## MnFePd2 (space group P4/mmm), (102) surface
DFT (r2SCAN) results
surface energy: 1.6 J/m^2

## Zr2TiO6 (space group I41/amd), (102) surface
DFT (r2SCAN) results
surface energy: 0.9 J/m^2

## LaOPZn (114) surface (space group P4/nmm)
DFT (r2SCAN) results
surface energy: 0.9 J/m^2

## La4Li6O24SrV8 (101) surface (space group P2)
DFT (r2SCAN) results
surface energy: 1.2 J/m^2